Simulation summary

Q: What does RPBE ΔSCF on r²SCAN+rVV10 geometries give for a W atom (bonded to 6 F, and to Si of the surface) of intact adsorbed WF6 on bare Pnma-NiSi(010) (shortest cell edge along b) (adsorbed at an areal density of 0.89/nm²) (remark: its lab check passed, but had no case like this; the thin slab distorts; the surface is metastable, as it has a lower form; partly dissociated, with a bond stretched by over 18%; its calibration, in a metal, may not carry over; at best metastable, as a reacted form is lower; less sure for a transition metal in a compound)?
A: The EB(W 4f7/2) (EF = 0, calibrated to one experimental line) is 33.85 eV.

Q: What does r²SCAN+rVV10//rev-vdW-DF2 give for the elementary step W(CO)₄* + * → W(CO)₃* + CO* on W(110) (remark: the same calculation in rev-vdW-DF2 missed its lab check; the barrier may be far too high, as the path may not begin at the reactant's lowest pose)?
A: The energy barrier for the surface reaction from the adsorbed initial state is 0.65 eV.